Simulation summary

crystal & system & theory & remark & position of the +1/0 charge transition level relative to the valence-band maximum of 4H-SiC [eV] \\
\hline
near-interface C dangling bond with three Si back-bonds at SiO2 on both polar faces of 4H-SiC, in model 3 & depth 0.9 Å in the 4H-SiC, SiO2 on C-face (000-1), interface 2 & TASK & one site in one model; one charge is only metastable; the same calculation in HSE06 failed its lab check & -0.34 \\